compound, symmetry, case, method, remark, "calculated direct gap E_g,dir [eV]"
LiLu₂NbO₆, No. 146, constrained to the LiSc₂NbO₆ lattice, DD-r2SCANH, -, 6.528
In₂GaN₃, No. 36, -, WC, doubtful: the gap is so narrow that the bands may be crossed or inverted, 0.130